formula; symmetry; case; functional; workfunction [eV]
ScHf3C2S2(11-20) surface; P3m1, #156; film 8.4 angstroms in thickness; HSEsol; 3.36